| Formula | Space group | System | Method | Remark | Result |
|---|---|---|---|---|---|
| Ru2Al3 | #139 | vanadium atom occupying an Al lattice site, lowest-energy inequivalent site, rich limits bounded by the elemental phases or spontaneous vacancy formation, competing compounds not considered | PBEsol on r2SCAN geometries | not checked against measurements | solution energy (Ru-rich, V from bulk V) -0.64 eV; solution energy (Al-rich, V from bulk V) 0.48 eV |
| tungsten | #229 | substitutional Rh atom | optB86b-vdW on r2SCAN geometries | not checked against measurements | solution energy (against bulk Rh) 0.86 eV |
| platinum dialuminide | #225 | Zn atom occupying a Pt lattice site | RPBE on r2SCAN geometries | not checked against measurements | solution energy (against bulk Zn and bulk Pt) 2.47 eV |
| titanium nitride | #225 | vanadium atom occupying a Ti lattice site, element-rich limits at μi = μi(pure element) or where a vacancy formation energy reaches zero, other compounds neglected | PBEsol on r2SCAN geometries | not checked against measurements | solution energy (Ti-rich, V from bulk V) 0.40 eV; solution energy (N-rich, V from bulk V) -2.13 eV |
| RuTi | Pm-3m | interstitial Cl, most stable site, Cl next to 2 Ru and 4 Ti, Cl taken from Cl2 gas | r2SCAN | not checked against measurements | solution energy (without zero-point energy) 5.07 eV; solution energy (with zero-point energy) 5.12 eV |
| extra Ni atom in hydrogenated amorphous silicon carbide (SiC:H) with 42% H | - | q = 0, ensemble mean over amorphous models, lowest-energy site in each | r2SCAN | not checked against measurements; the glass is a bond-switching model | solution energy (against bulk Ni) 0.88 eV; solution energy (against a free Ni atom) -3.71 eV |
| Li interstitial in a-HfAl2O5 | - | charge +1, Fermi level at the gap centre, ⟨lowest-energy site⟩ averaged over the simulation cells | r2SCAN+rVV10 on r2SCAN geometries | not checked against measurements; a learned potential made the glass; the glass settled further in some cells | solution energy (against bulk Li) -2.49 eV; solution energy (against a free Li atom) -4.11 eV |
| tantalum nitride | #189 | Bi atom occupying a N lattice site | PBEsol on r2SCAN geometries | not checked against measurements; may not be converged with the cell's size | solution energy (against bulk Bi and N2) 12.85 eV |
| niobium nitride | #187 | Ge atom occupying a N lattice site, element-rich limits at μi = μi(pure element) or where a vacancy formation energy reaches zero, other compounds neglected | RPBE on r2SCAN geometries | not checked against measurements | solution energy (Nb-rich, Ge from bulk Ge) 3.83 eV; solution energy (N-rich, Ge from bulk Ge) 5.74 eV |
| Ta4N5 | #87 | La atom occupying a Ta lattice site | PBEsol on r2SCAN geometries | not checked against measurements | solution energy (against bulk La and bulk Ta) 2.78 eV |
| nickel disilicide | #225 | F bound to the Ni vacancy, F coordinated by 2 Si, one Si_Ni antisite, vacancy formation included, F from HF releasing H2, removed Ni referenced to elemental Ni | PBEsol on rescaled r2SCAN geometries | not checked against measurements | solution energy (without zero-point energy) 4.27 eV; solution energy (with zero-point energy from r2SCAN) 4.22 eV |
| OsAl | #221 | Y atom occupying an Os lattice site, element-rich limits at μi = μi(pure element) or where a vacancy formation energy reaches zero, other compounds neglected | r2SCAN | not checked against measurements | solution energy (Os-rich, Y from bulk Y) 1.48 eV; solution energy (Al-rich, Y from bulk Y) 0.59 eV |
| Ni2Al3 | #164 | Cl bound to the Al vacancy, lowest inequivalent Al site, Cl next to 3 Al and 1 Ni, Ni host atoms moved off lattice positions, vacancy formation included, Cl chemical potential from Cl2 gas, removed Al from the pure element | PBEsol on rescaled r2SCAN geometries | not checked against measurements | solution energy (without zero-point energy) 2.40 eV; solution energy (with zero-point energy from r2SCAN) 2.42 eV |
| Ni3Si | Pm-3m | Na on Si's site | r2SCAN | not checked against measurements | solution energy (against bulk Na and bulk Si) 4.02 eV |
| diniobium nitride | #162 | Ge atom occupying a N lattice site, lowest-energy inequivalent site, rich limits bounded by the elemental phases or spontaneous vacancy formation, competing compounds not considered | optB86b-vdW on r2SCAN geometries | not checked against measurements | solution energy (Nb-rich, Ge from bulk Ge) 2.45 eV; solution energy (N-rich, Ge from bulk Ge) 5.60 eV |
| copper dialuminide | #140 | La atom occupying an Al lattice site | RPBE on r2SCAN geometries | not checked against measurements | solution energy (against bulk La and bulk Al) -0.10 eV |
| Y interstitial in a-Si3N4 | - | charge +2, Fermi level at the gap centre, ⟨lowest-energy site⟩ averaged over the simulation cells | r2SCAN | not checked against measurements; a learned potential made the glass; the guest binds to a flaw of the glass in some cells; charge or spin leaves the guest in some cells; the glass settled further in some cells | solution energy (against bulk Y) -0.82 eV |
| one excess Cr atom in hydrogenated a-SiCN at 39 at.% H | - | charge +2, Fermi level at the gap centre, ⟨lowest-energy site⟩ averaged over the simulation cells | PBEsol on r2SCAN geometries | not checked against measurements; the glass is a bond-switching model; the glass settled further in some cells | solution energy (against bulk Cr) 3.79 eV; solution energy (against a free Cr atom) -0.96 eV |
| niobium monocarbide | #225 | Li atom occupying a Nb lattice site, element-rich limits at μi = μi(pure element) or where a vacancy formation energy reaches zero, other compounds neglected | optB86b-vdW on r2SCAN geometries | not checked against measurements; may not be converged with the cell's size | solution energy (Nb-rich, Li from bulk Li) 0.97 eV; solution energy (C-rich, Li from bulk Li) 0.84 eV |
| Y interstitial in a-Ta4N | - | atom relaxed after insertion at the largest voids, unweighted mean over sites | RPBE on r2SCAN geometries | not checked against measurements; a learned potential made the glass | solution energy (against bulk Y) 1.31 eV |
| molybdenum phosphide | #187 | Ga at an interstitial site | r2SCAN | not checked against measurements | solution energy (against bulk Ga) 5.43 eV |
| ordinary-density a-SiO2 from a bond-switching model, with one extra Ag atom | - | charge +2, Fermi level at the gap centre, ⟨lowest-energy site⟩ averaged over the simulation cells | HSE06 on r2SCAN geometries | not checked against measurements; the glass is a bond-switching model; an electronic state is unsure | solution energy (against a free Ag atom) 3.58 eV |
| molybdenum disilicide | #139 | P bound to the Si vacancy, P with 5 Mo and 9 Si neighbors, including Si vacancy formation, chemical potentials from gaseous P2 for P and the pure element for Si | r2SCAN+rVV10 on rescaled r2SCAN geometries | not checked against measurements; vacancy energies converge slowly with the cell's size in this crystal | solution energy (without zero-point energy) -0.84 eV; solution energy (with zero-point energy from r2SCAN) -0.81 eV |
| zirconium disilicide | #63 | Au at an interstitial site | optB86b-vdW on r2SCAN geometries | not checked against measurements | solution energy (against bulk Au) 2.04 eV |